Computed values

compound  symmetry  case  functional  remark  result
W  Im-3m, no. 229  interstitial S diffusion, S2 pressure of 1 bar, dilute limit assumed, compound phases excluded  PBEsol + harmonic transition-state theory on rescaled r²SCAN geometries and vibrations  not checked against measurements; the barrier differs much at the rougher settings that chose the path  log10 of the permeability in atoms/(m s) (100 °C) -52.9; log10 of the permeability in atoms/(m s) (400 °C) -21.8; log10 of the permeability in atoms/(m s) (800 °C) -7.3
the gas-phase ion-pair formation e⁻ + CBrI → CBr⁺ + I⁻ + e⁻  -  -  r²SCAN-D4//ωB97X-D3(BJ)  not checked against measurements  thermochemical threshold energy at 0 K 8.02 eV
V_O with added N near the a-HfO2/a-InGaZn4O7 interface  -  0.9 angstroms inside the InGaZn4O7 (amorphous) from interface 2  DFT-HSE06  one site in one model  net spin moment (charge state +3) 0.00 μB; length of the N atom's shortest bond, to O (charge state +3) 1.412 Å; intrinsic atomic orbital (IAO) charge of the N atom (charge state +3) -0.25 e
Cu  Fm-3m  free-standing 0.25 nm thick (110) film, 2 atomic layers, 300 K, current along [1-10]  DFT-r2SCAN  not checked against measurements  ballistic conductance per width 4.67 G₀/nm; ballistic conductance per cross-sectional area 1.43 ×10¹⁵ S/m²; ratio to the bulk's ballistic conductance per area 1.22; ratio to the bulk's conductivity (at the same constant relaxation time) 1.23
densified a-SiO2  -  one Ne atom, min.-energy site, 1 cell, d(center–nearest atom) = 2.8 Å in pristine glass, min. contact d(Ne···O) = 2.83 Å  PBE0-D3(BJ) on r²SCAN+rVV10 geometries  not checked against measurements; the glass is a bond-switching model  solution energy (from the free gas, negative if bound) -0.03 eV
gas-phase dissociative ionization e⁻ + MoCp2(OMe)2 → MoCp(OMe)2 + Cp⁺ + 2 e⁻  -  -  PBE0-D3(BJ)//ωB97X-D3(BJ)  not checked against measurements  thermochemical threshold energy at 0 K 10.50 eV
w-GaN:Lu with Lu at 25% of cation sites  -  stress-free, Ga36Lu12N48 SQS supercell, one configuration  DFT-PBEsol  not checked against measurements  longitudinal sound speed along c at open circuit 6.02 km/s
reaction NiF* → Ni* + F* on Ni-terminated δ-Ni2Si(100) (axes b < a < c)  -  -  optB88-vdW//rev-vdW-DF2  this method puts whole depositions too far uphill  reaction energy (each species adsorbed separately) -0.68 eV
gaseous HfCpBr3  -  name: tribromo(cyclopentadienyl)hafnium  ωB97M-V//ωB97X-D3(BJ)  -  Hf 5d share of the extra electron's orbital in the relaxed anion 52 %; C 2p share of the extra electron's orbital in the relaxed anion 20 %; Br 4p share of the extra electron's orbital in the relaxed anion 14 %; share of the extra electron's orbital in the relaxed anion that lies outside the free atoms' occupied shells 12 %; root-mean-square radius of the extra electron's orbital in the relaxed anion 2.0 Å
gaseous SiCl(OH)2⁺  -  singlet, cation of: chlorodihydroxosilicon  ωB97X-D3(BJ)  -  Si-Cl distance 1.941 Å; Si-O distance (center to ligand) 1.564 Å; smallest Cl-Si-O angle 117 degrees; largest Cl-Si-O angle 124 degrees; O-Si-O angle 119 degrees
4H-SiC  P6_3mc, no. 186  nearest-neighbor Si_C–C_Si pair, 4H polytype, charge 0, Cs symmetry, atom: the defect's Si, with 1 C and 3 Si as neighbours  DFT-r2SCAN  -  single-atom (Einstein) wavenumber (stiffest axis, with all other atoms held) 542 cm-1; single-atom (Einstein) wavenumber (middle axis, with all other atoms held) 492 cm-1; single-atom (Einstein) wavenumber (softest axis, with all other atoms held) 491 cm-1
aqueous cleavage of the Al-O bond of [Al(OH)3-OSi(OH)3]⁻ (a cluster model of a silicate of Al) by acid hydrolysis with H3O⁺  -  hydrolysis reaction, 3 additional explicit waters, etchant concentration 1 mol/L  PBE0-D3(BJ)/SMD//B3LYP-D4  this method missed its lab check; includes the metal's uptake of water; the metal may hold too few waters; forms with a further bridge, which can be much lower, were left out  Gibbs energy of the reactant complex relative to the separated reactants (25 °C) -28.7 kJ/mol; Gibbs energy of the transition state relative to the separated reactants (Al-O breaks, 25 °C) 18.3 kJ/mol; Gibbs energy of the product complex relative to the separated reactants (25 °C) -6.2 kJ/mol
the gas-phase reaction Ru(MeCp)(dmpd) + NH3 → Ru(dmpd)(NH2) + MeCpH  -  dmpd: 2,4-dimethylpentadienyl  ωB97M-V//PBE0-D3(BJ)  not checked against measurements  reaction enthalpy at 298 K 246.6 kJ/mol; Gibbs energy of reaction at 298 K and 1 bar 233 kJ/mol; Gibbs energy of reaction at 500 K and 1 bar 223 kJ/mol; Gibbs energy of reaction at 700 K and 1 bar 214 kJ/mol
neutral B atom interacting with a neutral Zn atom in vacuum  -  μ < 0 if Zn is δ−, lowest-energy electronic solution found  scalar-relativistic r²SCAN  -  dipole moment (0.8 Å apart) 0.47 D; dipole moment (0.9 Å apart) 0.61 D; dipole moment (1 Å apart) 0.80 D; dipole moment (1.1 Å apart) 1.02 D; dipole moment (1.2 Å apart) 1.27 D; dipole moment (1.3 Å apart) 1.51 D
w-ZnO:Be with Be at 25% of cation sites  -  (0001) film, ε_xx = ε_yy = -1%, single SQS cell (Zn36Be12O48)  DFT-r2SCAN  not checked against measurements  static permittivity perpendicular to c (at fixed strain) 8.41; static permittivity along c (at fixed strain) 10.25
a-HfO2 (6.7 OH/nm²)  -  reaction [CH3S]* + Hf(NMe2)4 → NMe2* + [CH3S]Hf(NMe2)3 (Hf(NMe2)4 = tetrakis(dimethylamido)hafnium) at a full inhibitor layer of methanethiol (bound by MeSH + OH* → CH3S* + H2O; 3.3 per nm²), surface cell area 1.19 nm², p = 10 Pa  transition-state theory on optB88-vdW//r²SCAN+rVV10  not checked against measurements; from a constrained structure, not a true saddle; one patch of a glass that a learned potential made; the products lie above the transition state; with estimated vibrations  log10 of the rate constant of the reaction from the adsorbed state in s⁻¹ (250 °C) 5.8